DFT results

crystal & space group & system & functional & cleavage energy [J/m^2] \\
\hline
Hf1 S1 Se3 Ti1 & C2/m & two-dimensional structure, 1 ML & r2SCAN+D3(BJ) & 0.4 \\